When orthorhombic LaInO3(001) surface (O-terminated, with 2 O and La beneath) is calculated with r2SCAN, the surface formation energy is 1.2 J/m².
We ran r2SCAN on A15 Nb3Al(111) surface (terminated by half a layer of Al, with 3 Nb beneath) and found that its WF is 3.9 eV.